Calculated properties

A neutral Zn-on-Sr antisite in SrY3Zn4 (P4/mmm) (32-atom cell) was studied in r²SCAN+SOC, where its average DOS within approximately ±0.4 eV of the Fermi level equals 0.700 states/eV per atom.
The (110) facet of Y2IrIn (P4/mmm, tetragonal) (film 4.9 angstroms in thickness) was studied in SevenNet-0 (machine-learned potential), where its surface energy equals 0.87 J m⁻².
Within PET-MAD-S 1.6 (machine-learned potential), N substituting for P (site 1 of 2) in Sc4P3Te (P63/mmc) (1 in 18) is found to have a substitution energy E_sub of 0.56 eV.
Cs2SiH6 (P-3m1, trigonal) was studied in HISS+SOC, where its calculated E_gap equals 3.64 eV.
Ru2IrCuAl4 (P4/mmm) was studied in r²SCAN, where its a equals 4.243 Å and its c-axis lattice parameter equals 5.883 Å.
Lu2MoWN6 (R3, rhombohedral) was studied in DSH, where its calculated E_gap equals 2.32 eV.
Within r²SCAN, a Ti_{Zr} center in CaY2ZrP4 (P2/m, monoclinic) (1/4 substitution) is found to have an average DOS within approximately ±0.4 eV of the Fermi level of 0.147 states/eV per atom.
Within PBEsol+DMFT, the (010) facet of ordered Ta0.5Nb0.5P (Pc, monoclinic) (film 4.7 angstroms in thickness) is found to have a maximum PM-phase persistent d-shell moment of 0.067 Bohr magnetons, a largest instantaneous d-electron local moment of 1.707 Bohr magnetons and a quasiparticle mass enhancement of 1.046.
Within LDA, a neutral V_{Sn} center (site 3 of 3) in Sr2MgGa3Sn4 (C222, orthorhombic) (30-atom supercell, elemental reference states) (remark: doubtful: it includes the strain energy of another functional's geometry) is found to have a ΔEf of 0.93 eV.
A neutral O_{i} center in Ti2Sn (I4/mmm, tetragonal) (27-atom supercell) was studied in r²SCAN, where its average DOS within approximately ±0.4 eV of the Fermi level equals 0.838 states/eV per atom.
La substituting for Ta in α-Ta2C (P-3m1) (1 in 18) was studied in PET-OMat-S (machine-learned potential), where its substitution energy E_sub equals 4.04 eV.
Within HSE06, a neutral Zr_{Pt} center (next to 4 Mg and 4 Zr) in Mg2ZrPt3 (P-3m1, trigonal) (36-atom supercell) is found to have an average DOS within approximately ±0.4 eV of the Fermi level of 0.481 states/eV per atom.